compound; symmetry; method; remark; Debye temperature (elastic) [K]
ScInPbCl6; P312, No. 149; DFT-LDA; doubtful: it relaxed to a cell whose proportions differ from the given one's by over 8%; 130.1
TiVGe4; F222; hybrid DFT (HSE06); -; 501.0
In5GaAs2Sb4; Cm; PET-MAD-S 1.6 (machine-learned potential); -; 212.7
CsRb2MgCl5; Immm, No. 71; DFT (PBEsol); -; 188.5
Ag2ZnSiSe4; Pc, No. 7; DFT (PBEsol); -; 214.1
Ag2ZnI4; I-4, No. 82; GFN1-xTB (tight binding); -; 118.3
ordered Ta3Se0.5S0.5; Pm-3, No. 200; SevenNet-l3i5 (machine-learned potential); -; 250.5
La3P2Se; Immm; hybrid DFT (HSE06); -; 319.1
SrLa2Te2F4; I4/mmm, No. 139; HISS; -; 309.3
ordered Sr0.25Ba0.75S; R-3m, No. 166; DFT (PBEsol); -; 268.5
TaZr2TiN4; Pmm2, No. 25; DFT (PBEsol); -; 625.8
Sc3Zr; P4/mmm; DFT (r2SCAN); -; 304.2
Sc2PbSb; R-3m, No. 166; hybrid DFT (HSE06); -; 216.6
CdGePAs; R3m, No. 160; DFT (PBEsol); -; 239.2
BeMg3S4; Cm; SevenNet-l3i5 (machine-learned potential); -; 412.6
LaCuOS; Cmme, No. 67; DFT (PBEsol); -; 279.2
TaV3Ga4; Cm, No. 8; DFT (PBEsol); -; 283.8
Ba2AgP; R3m, No. 160; DFT (PBEsol); -; 158.7
LaNbS4; P2/c, No. 13; DFT (PBEsol); -; 285.1
CdZn4S5; R3m; DFT (PBEsol); -; 316.9
MgHg2Zn3S6; P3m1; DFT (PBEsol); -; 248.8
La2AsTe; P4/mmm, No. 123; N12; -; 239.0
Y2BiSbTe6; Pm; DFT (PBEsol); -; 172.4
CdZn3S3Te; Cm; DFT (PBEsol); -; 262.8